Calculated properties

We ran DFT-PBEsol on Zr$_4$TaWTc$_4$C$_5$ in Pma2, no. 28 and found that its formation energy per atom is -0.55 eV per atom.

We ran r²SCAN+rVV10 on Cu4SnO4 in Pcca and found that its mass density is 6.53 g/cm³, its energy relative to competing phases is 84 meV atom⁻¹ and its cohesive energy is 4.41 eV per atom.

When Ti$_2$Co$_3$RhIn$_2$ in P4/nmm, no. 129 (double counting: fixed, bands: r2scan, kelvin: 600) is calculated with r²SCAN+DMFT at 600 K with a fixed double counting, paramagnetic, the DMFT-calculated electronic gap of the paramagnet is 0.0 eV, the maximum persistent local magnetic moment along one axis in the paramagnetic state (DMFT) is 0.45 Bohr magnetons and the maximum instantaneous local moment along a single axis (DMFT) is 1.56 Bohr magnetons.

We ran r²SCAN+U on orthorhombic beryllium iron chromium oxide BeFeCrO4 in Pnma, orthorhombic and found that its mass density is 4.63 g/cm³.